Simulation summary

monoclinic Cl2HgO2Pb2 (C2/m, #12), freestanding sheet, 1 layer by hybrid DFT (HSE06) -> calculated band gap 4.09 eV
CaLa2Ir (R-3m) by PET-OMAD-S (machine-learned potential) (remark: without LO-TO splitting) -> highest phonon wavenumber at q = 0 (without LO–TO splitting) 135 1/cm
tetragonal Co4Ga5Rh (P4/mmm, #123), (110) face, 8.2 Å film by DFT (r2SCAN) (remark: doubtful) -> γ_surf 1.54 J m⁻²
triclinic BiO6VZn2 (P-1, #2), substitutional P impurity at the O site (P_O) (site 1 of 6), 1 in 24 by DFT (r2SCAN) -> substitution energy 5.93 eV
hexagonal Bi2InPd6 (P-62m, #189), (10-10) face, 19.5 Å film by hybrid DFT (HSE06) -> mean density of states in a window of roughly ±0.2 eV centred on E_F 0.248 states/eV per atom
monoclinic ordered Ga0.2Al0.8P0.2As0.8 (Cm, #8), (010) face, 4.0 Å film by DFT (LDA) -> ionization energy 5.84 eV
monoclinic S4Se3Zn7 (Cm, #8) by hybrid DFT (HSE06) -> calculated largest spacing between adjacent energy levels near the Fermi level 2.714 eV, calculated energy separation between the highest filled and lowest empty states 2.714 eV
monoclinic Ag2F4Pd (P2_1/c, #14), (010) face, 4.4 Å film by hybrid DFT (HSE06) -> electron affinity (EA) 4.76 eV
alpha′-Ag3In (Pm-3m), (311) surface, 6.2 Å film by PET-OMat-S (machine-learned potential) -> γ_surf 0.74 J m⁻²
tetragonal Mn4MoV5 (P4/mmm, #123), (101) face, 8.5 Å film by DFT (r2SCAN) -> WF 4.00 eV
rhombohedral AgScSe2 (R3m, #160), neutral Sc monovacancy (VSc), 28-atom cell by DFT-PBEsol -> calculated largest spacing between adjacent energy levels near the Fermi level 0.835 eV, calculated energy separation between the highest filled and lowest empty states 0.000 eV
monoclinic Ca2RuSi2 (C2/m, #12) by PET-MAD-S 1.6 (machine-learned potential) -> mean atomic volume 20.9 Å^3/atom
monoclinic As2FeP2Ru3Y2 (C2, #5) by HISS+SOC -> calculated band gap 0.00 eV
orthorhombic ordered In0.125Ga0.875P (Amm2, #38), substitutional As impurity at the P site (AsP) (site 3 of 4), 1 in 16 by hybrid DFT (HSE06) (remark: doubtful: it includes the strain energy of another functional's geometry) -> substitution energy 0.12 eV
monoclinic GeLaO5Sc (C2/c, #15), substitutional Zr impurity at the La site (ZrLa), 1 in 4 by r²SCAN+D3(BJ) -> net spin magnetic moment per cell 1 Bohr magnetons, largest local magnetic moment (spin contribution) 0.425 Bohr magnetons
L10 CoPt (P4/mmm, #123), substitutional Si impurity at the Co site (SiCo), 1 in 16 by hybrid DFT (HSE06) (remark: doubtful: it includes the strain energy of another functional's geometry) -> substitution energy -1.67 eV
triclinic BiK3O4 (P-1, #2), (100) face, 12.1 Å film by HISS+SOC -> calculated band gap 3.57 eV
trigonal ordered Mg0.25Cd0.125Zn0.625O (P3m1, #156), neutral Zn monovacancy (VZn) (site 2 of 5), 64-atom cell by r²SCAN+D3(BJ)-ATM (remark: doubtful: the moment doesn't fit the electron count, so bands are partly filled on this k-mesh) -> net spin magnetic moment per cell 1.851 Bohr magnetons, largest local magnetic moment (spin contribution) 0.426 Bohr magnetons
monoclinic Ag2BaSe2SiTe2 (C2, #5) by r²SCAN+rVV10+SOC -> harmonic mean of the directional hole effective masses 0.383 m_0
orthorhombic CsNaO3Ti (Cmcm, #63), substitutional Br impurity at the O site (BrO) (6-fold site), 1 in 24 by DFT-PBEsol -> substitution energy 3.83 eV
monoclinic AlAsGeSr2 (P2_1/m, #11), (100) face, 14.6 Å film by GW (G0W0 from r²SCAN) -> calculated band gap 0.71 eV
trigonal Mo3S5Se (P3m1, #156), neutral Mo-on-S antisite defect (MoS) (site 3 of 5), 36-atom cell, from the pure elements by optB88-vdW (remark: doubtful: it includes the strain energy of another functional's geometry) -> defect formation enthalpy ΔH_f 5.23 eV
orthorhombic Ag2BaHfSe4 (I222, #23), (001) face, 4.2 Å film by DFT-PBEsol -> γ_surf 0.26 J m⁻²
tetragonal BaNiP2V (I-4m2, #119) by DFT (r2SCAN) -> a 3.904 angstrom, c 12.78 angstrom, volumetric mass density 5.268 g/cm^3, mean NN distance 2.526 angstrom, average distance between P and its 4 nearest neighbours 2.312 angstrom